Simulation summary

Q: What does r2SCAN+rVV10 with HSE06 band edges give for Sr2In2O5(100) grown on tetragonal GeO2(110)?
A: The hole barrier from the film into the substrate is 3.13 eV and the electron barrier from the substrate into the film is 1.68 eV.

Task: estimate the r2SCAN with HSE06 band edges result for a Li contact to GaN(10-10) (remark: this method failed its lab check).
Answer: Schottky barrier height for electrons 0.91 eV and Schottky barrier height for holes 2.25 eV

Task: estimate the r2SCAN with HSE06 band edges result for a Sc5Si3 contact to Si(111), with F segregation (remark: this method failed its lab check).
Answer: Schottky barrier height for electrons 0.20 eV and Schottky barrier height for holes 0.92 eV

Task: estimate the r2SCAN+rVV10 result for Er(0001) grown on BeO(0001)A.
Answer: shortest interatomic distance across the interface 2.20 Å and interface dipole potential -0.25 eV

Task: estimate the r2SCAN+rVV10 result for a film of Zr(0001) on zircon-type HfSiO4(100) (remark: this method failed its lab check).
Answer: work of interfacial separation per unit area 1.77 J m⁻², interfacial work of adhesion (bounded above by 2γ of the metal) 1.77 J m⁻² and θ_c 95 °

Q: What does r2SCAN+rVV10 give for Ag(111) on LaOBr(001) (matlockite structure) (remark: this method failed a lab check: a work of adhesion's change between two substrates)?
A: The work of interfacial separation per unit area is 0.37 J m⁻², the interfacial work of adhesion (bounded above by 2γ of the metal) is 0.37 J m⁻² and the θ_c is 135 °.

Task: estimate the HSE06 + SOC result for an In0.6875Al0.3125As0.0625Sb0.9375/In0.5Al0.5Sb heterostructure grown on In0.5Al0.5Sb(001).
Answer: electron barrier from the first layer into the second layer 0.306 eV, hole barrier from the first layer into the second layer 0.102 eV, calculated band gap of the first layer 0.599 eV and calculated band gap of the second layer 1.007 eV

Task: estimate the r2SCAN+rVV10 result for C2/c Nb2O5(100) on C2/c Ta2O5(100).
Answer: interface separation energy 2.44 J m⁻², shortest interatomic distance across the interface 2.11 Å and interface dipole potential -0.19 eV

Q: What does r2SCAN+rVV10 give for a film of Ru(0001) on δ-MoN-type MoN(0001)?
A: The work of interfacial separation per unit area is 3.97 J m⁻², the interfacial work of adhesion (bounded above by 2γ of the metal) is 3.97 J m⁻², the θ_c is 77 ° and the interfacial separation is 1.27 Å.

Q: What does r2SCAN with hybrid band edges give for an a-Ge0.6Si0.4O2 gate dielectric on GaN (remark: a learned potential made the glass; this method failed a lab check: barrier for electrons)?
A: The electron barrier from the semiconductor into the insulator is 1.755 eV.

Q: What does r2SCAN with HSE06 band edges give for a TiAl2 contact to SiGe(100) (remark: this method failed its lab check)?
A: The Schottky barrier height for electrons is 0.34 eV and the Schottky barrier height for holes is 0.70 eV.

Q: What does dielectric-dependent PBE0 give for amorphous Ga0.9Zr0.1O1.55 on GaN (remark: a learned potential made the glass)?
A: The calculated insulator bandgap E_g is 4.925 eV.

Q: What does HSE06 + SOC give for an In0.4375Ga0.5625P/In0.5625Al0.4375P heterostructure grown on GaAs(001)?
A: The electron barrier from the first layer into the second layer is 0.039 eV, the hole barrier from the first layer into the second layer is 0.209 eV, the calculated band gap of the first layer is 1.955 eV and the calculated band gap of the second layer is 2.203 eV.

Task: estimate the r2SCAN+rVV10 result for Cu(111) grown on YTaO4(010) (remark: this method failed a lab check: work of separation).
Answer: interface separation energy 0.67 J m⁻²

Task: estimate the r2SCAN+rVV10 result for a film of Zn(0001) on MoN-terminated δ-MoN-type MoN(11−20).
Answer: work of interfacial separation per unit area 2.02 J m⁻², interfacial work of adhesion (bounded above by 2γ of the metal) 1.15 J m⁻², θ_c 0 ° and interfacial separation 2.17 Å

Q: What does r²SCAN give for Cu3Ru on amorphous ZrO2 (remark: a learned potential made the glass)?
A: The Φ_m,vac (separated metal slab) is 4.206 eV and the rigid work of separation is 1.327 J m⁻².

Task: estimate the r2SCAN with HSE06 band edges result for a Sc2Pt contact to 6H-SiC(000-1) (remark: this method failed its lab check).
Answer: Schottky barrier height for electrons 1.00 eV and Schottky barrier height for holes 1.91 eV

Q: What does r2SCAN+rVV10 with HSE06 band edges give for TaN(10-10) (P-62m) on top of Cu2CdSnS4(103) (remark: this method failed a lab check: a barrier's change between two metals on one substrate)?
A: The Schottky barrier height for electrons is 0.45 eV and the Schottky barrier height for holes is 0.62 eV.

Q: What does dielectric-dependent PBE0 give for an a-Ca2Sc2O5 gate dielectric on GaN (remark: a learned potential made the glass)?
A: The calculated insulator bandgap E_g is 5.651 eV.

Q: What does r2SCAN+rVV10 give for I-42d ZnGeP2(110) on Pnma YScO3(100)?
A: The interface separation energy is 1.32 J m⁻², the shortest interatomic distance across the interface is 1.86 Å and the interface dipole potential is 1.47 eV.

Q: What does r²SCAN give for an IrO2 contact to BP(001)?
A: The interfacial energy is -2.09 J m⁻².

Q: What does r2SCAN with HSE06 band edges give for the crystalline MoRu/a-ZrO2 interface, interfacial oxygen 2 nm⁻² (remark: a learned potential made the glass; doubtful)?
A: The Schottky barrier height for holes is 3.633 eV.

Task: estimate the r2SCAN+rVV10 with HSE06 band edges result for CuAlS2(101) grown on CuGaS2(101), lattice match 3 (remark: this method missed its lab check).
Answer: hole barrier from the film into the substrate -0.32 eV and electron barrier from the substrate into the film 0.64 eV

Task: estimate the r²SCAN result for a RuAl contact to CdTe(110).
Answer: interfacial energy 1.06 J m⁻²

Task: estimate the r2SCAN+rVV10 with HSE06 band edges result for PrMg2(100) on top of AgLaOS(102) (remark: this method failed a lab check: a barrier's change between two metals on one substrate; 4f levels left out).
Answer: Schottky barrier height for electrons 0.31 eV and Schottky barrier height for holes 2.08 eV

Task: estimate the r2SCAN+rVV10 result for HoRh(110) grown on Co2Si(100).
Answer: interface separation energy 3.69 J m⁻², shortest interatomic distance across the interface 2.39 Å and Φ(film) − Φ(substrate) -0.26 eV

Q: What does a dielectric-dependent hybrid + SOC give for a LaAl0.5Sc0.5O3/NaNbO3 heterostructure grown on LaAl0.5Sc0.5O3(001) (remark: this method failed a lab check: barrier for electrons)?
A: The electron barrier from the first layer into the second layer is -2.949 eV.

Task: estimate the r2SCAN+rVV10 result for a film of La(111) on fluorite-type CaF2(111) (remark: this method failed a lab check: a work of adhesion's change between two substrates).
Answer: work of interfacial separation per unit area 0.67 J m⁻², interfacial work of adhesion (bounded above by 2γ of the metal) 0.67 J m⁻² and θ_c 102 °

Q: What does r2SCAN+rVV10 with HSE06 band edges give for F-43m GaP(100) on P-421m BaTe3(001)?
A: The hole barrier from the film into the substrate is 0.05 eV and the electron barrier from the substrate into the film is 0.88 eV.

Task: estimate the r2SCAN+rVV10 result for hexagonal MoTe2(0001) grown on La4Ti3O12(0001).
Answer: interface separation energy 0.41 J m⁻², shortest interatomic distance across the interface 3.39 Å and interface dipole potential 0.30 eV

Task: estimate the r2SCAN+rVV10 result for LaGa2(10-12) grown on tetragonal BaTiO3(100) (remark: this method failed a lab check: work of separation).
Answer: interface separation energy 2.17 J m⁻²

Task: estimate the r2SCAN+rVV10 with HSE06 band edges result for IrO2(110)/PdS2 monolayer (remark: the sheet didn't stay whole; this method failed a lab check: a barrier's change between two contacts, against spectra).
Answer: Schottky barrier height for electrons 1.153 eV and Schottky barrier height for holes 1.084 eV